AlN (aluminum nitride) in P63mc, substitutional P on the N site at a pure-edge threading dislocation (b = a), Burgers vector 1/3⟨11-20⟩, line along [0001], glide plane (1-100), core structure: 4 ring, one defect per 10.0 Å of line by r2SCAN -> shortest interatomic distance from P in the bulk crystal (charge state 0) 2.19 angstrom, net charge on the phosphorus atom from Löwdin population analysis, for the bulk defect with total charge 0 -0.51 e, relaxation volume in the bulk, charge state 0 15.2 Å^3